First-principles data

compound & system & method & remark & F 1s binding energy (referenced to the vacuum level of the adsorbate-free surface, calibrated to one measured line) [eV] \\
\hline
F-terminated amorphous HfO₂ (6.7 F nm⁻²) & surface F atom (bonded to Hf, and to Mo of the adsorbate; 2.0 Å below the adsorbate-free surface's top heavy atom) beside intact adsorbed MoO2Cl2, surface concentration Γ = 0.84 nm⁻² & r²SCAN ΔSCF on r²SCAN+rVV10 geometries & its lab check passed, but had no case like this; one small patch, and a learned potential made the glass; the surface is metastable, as it has a lower form; at best metastable, as a reacted form is lower & 691.17 \\
fluorinated wurtzite ZnO(10-10), with 11.9 F per nm² & surface F atom (bonded to 3 Zn; 1.3 Å below the adsorbate-free surface's top heavy atom) beside reacted MoF6 (split into F5MoO (with O from the slab, on Zn) and F (on Zn)), coverage 0.75 per nm² & r²SCAN ΔSCF on r²SCAN+rVV10 geometries & its lab check passed, but had no case like this; the surface is metastable, as it has a lower form; other products may be lower & 691.41 \\
bare GaN(10-10) & F atom (bonded to Xe) of intact adsorbed XeF2, coverage 1.01 per nm² & r²SCAN ΔSCF on r²SCAN+rVV10 geometries & its lab check passed, but had no case like this; at best metastable, as a reacted form is lower; less sure, as electrons probably drifted into a level that the hole pulls down & 688.33 \\